formula	space group	case	functional	remark	result
diamond cubic Si	-	Bi_Si-Ni_i pair, net spin 0 μB at charge +1 and 1 μB at charge 0	r²SCAN	the pair isn't bound at some charges; depends on the cell's size; such values missed their lab check	luminescence band width at 0 K for capture of an electron by the defect with charge +1 0.04 eV; PL FWHM (0 K, hole capture, initial charge 0) 0.05 eV
cubic AlAs	-	Al_As, net spin 1 μB at charge -1 and 0 μB at charge -2	r²SCAN	such values missed their lab check	PL FWHM (0 K, hole capture, initial charge -2) 0.17 eV
wurtzite GaN	-	As_N-Vac_N pair, net spin 1 μB at charge 0 and 0 μB at charge -1	HISS	such values missed their lab check	PL FWHM (0 K, hole capture, initial charge -1) 0.40 eV
beta-Si3N4	P63/m	P_Si-P_Si pair, net spin 1 μB at charge +1 and 0 μB at charge 0, in a metastable form at charge +1	DD-r2SCAN	it has rearranged away from the named sites; one charge is never the lowest (negative U); such values missed their lab check	luminescence band width at 0 K for capture of an electron by the defect with charge +1 0.74 eV; PL FWHM (0 K, hole capture, initial charge 0) 0.62 eV
4H-SiC	-	C_Si-F_C pair, on the hexagonal site of Si and the quasi-cubic site of C, and after taking an electron on the hexagonal site of C and the hexagonal site of Si, net spin 1 μB at charge -2 and 0 μB at charge -3, in a metastable form at charge -3	HSE06	one charge is never the lowest (negative U); such values missed their lab check	PL FWHM (0 K, hole capture, initial charge -3) 0.34 eV
monoclinic HfO2	P21/c	N_O-Vac_O pair, on the O site with 3 Hf neighbours at a mean 2.08 Å and the O site with 3 Hf neighbours at a mean 2.08 Å, net spin 0 μB at charge +3 and 1 μB at charge +2, in a metastable form at charge +2	HISS	one charge is never the lowest (negative U); the host also self-traps holes; such values missed their lab check	PL FWHM (0 K, hole capture, initial charge +2) 0.53 eV